- Zr2TaNbO8F2 [P2]: DFT (PBEsol) cell volume per atom 13.2 Å3/atom
- MgBePb2P2As2 [P1]: HISS+SOC cell volume per atom 24.1 Å3/atom